First-principles data

formula & symmetry & case & functional & remark & result \\
\hline
IGZO & R3m, no. 160 & Y_In & DD-RSH-CAM & not converged with the cell's size; the carriers may be the host's own; a charge may not be stable; the host's gap may be too wide & transition level above valence band (+2/+1) 0.85 eV; transition level below conduction band (+2/+1) 3.62 eV; transition level above valence band (+1/0) 1.10 eV; transition level below conduction band (+1/0) 3.36 eV \\
La/Ta co-substituted anatase TiO2 with 1 La and 1 Ta on the Ti sublattice per 8 f.u. & - & minimum-energy configuration among those examined, symmetry P1, at zero applied stress, ideal anatase axes ordered a ≤ b & LDA & not checked against measurements; the cell is polar, so this may be a frozen ferroelectric's response; includes local shifts around the defects & ionic polarization from formal charges 7.7 μC/cm² \\
the reaction Al(N(CH3)2)Cl2* → Al(N(CH3)2)Cl* + Cl* on Al-terminated Al3Ta(110) & - & - & rev-vdW-DF2 & - & Al-Cl distance in the transition state (breaking bond) 3.12 Å; magnitude of the transition state's imaginary frequency (rigid slab) 59 cm-1; net Bader charge on the adsorbate in the transition state -1.16 e; zero-point correction to the forward barrier -0.02 eV \\
an extra Li atom in borosilicate glass with four B to 15 Si & - & charge +1, mean over cells & PBEsol on r2SCAN geometries & not checked against measurements; the glass is a bond-switching model & barrier to migrate 10 Å from its lowest site 0.59 eV \\
elemental rhodium & Fm-3m, no. 225 & suspended (100)-oriented film, 1.14 nm in thickness,, 6 atomic planes, ordered array of 6.9 O adatoms per nm² on the upper surface & RPBE on rescaled r2SCAN geometries & this method missed its lab check on elements' work functions & work function (mean of the top and bottom faces) 5.24 eV \\
Cu2O(100) surface bearing 5.6 bridging OH groups per nm², representing the native oxide of copper & - & H2 adsorbed on a full inhibitor layer of bis(dimethylamino)dimethylsilane (bound by SiMe2(NMe2)2 + H* → SiC4H12N* + C2H7N; 1.4 per nm²), surface cell area 1.43 nm² & optB88-vdW//r2SCAN+rVV10 & r2SCAN+rVV10 missed its lab check on layers' densities and losses & molecular adsorption energy (negative if bound) -0.04 eV \\
ZrCp(NMe2)3 adsorbed on bare C54-TiSi2(001) & - & not dissociated, surface concentration 0.64E14 cm-2 & r2SCAN+rVV10 in VASP & not checked against measurements; the thin slab distorts; the surface is metastable, as it has a lower form; at best metastable, as a reacted form is lower in r2SCAN+rVV10 & adsorption energy (negative if bound) -2.54 eV \\
isolated system of one neutral copper atom and one neutral niobium atom & - & lowest electronic state found, relative to the separated-atom limit & scalar-relativistic CCSD(T) & not checked against measurements & interaction energy (2 Å apart) -0.557 eV; interaction energy (2.2 Å apart) -1.494 eV \\